Calculated properties

Compound & System & Functional & Net spin moment of the cell [μB] & Largest spin moment on one atom [μB] \\
\hline
corundum-type indium sulfide & S-site As, 1 in 18 & DFT-r2SCAN & 1 & 0.429 \\